Computed values

Within r2SCAN meta-GGA, monoclinic AlIn3NP3 [Cm] (+2.4% shear, axes [100] and [010]) is found to have a mean NN distance of 2.256 Å, a shortest P–X distance (X in the first shell) of 2.372 Å and a largest P–ligand distance in the first coordination shell of 2.574 Å. tetragonal Ag2MgO4Si [I-42m] was studied in SevenNet-0 (machine-learned potential) (remark: without LO-TO splitting), where its ω_max(Γ) equals 810 cm⁻¹.